Calculated properties

Formula	Symmetry	Case	Functional	Calculated energy band gap [eV]	experiment
Hg2Mg2S3Se	R3m	in the Mg2Cd2S3Se lattice	hybrid DFT (HSE06)	1.14	-
CuS2Y	P2/m	-	GW (G₀W₀@r2SCAN)	1.92	-
BrCl3KNa2Tl	Pm	-	TASK	5.35	-
Au2La2OS5	P1	-	optB88-vdW	0.51	-
CuI4Tl	I-4	-	hybrid DFT (HSE06)	1.28	-
BaCdF4	Cmcm	in the BaMgF4 lattice	DFT-PBEsol	3.66	-
Rb2Na2MgZn3As4	Fmm2	at 3 GPa	hybrid DFT (HSE06)	1.12	-
Rb2SSb2SeTe2	P1	-	DD-PBE0	2.08	-
stannite-type Cu2HgSiTe4	-	[100] axis strained uniaxially by -0.8%	PBE0+SOC	1.27	-
BaIn2SnO6	R3	-	BLYP	1.22	-
rock-salt aluminum nitride	-	strained +1.2% in shear between [110] and [001]	AM05	4.32	unstrained AlN (phase not stated): band gap 6.2 eV (extrapolated to 0 K, Varshni fit)
B2BaHfO6	R-3	[11-20] axis strained uniaxially by +2%	hybrid DFT (HSE06)	6.52	-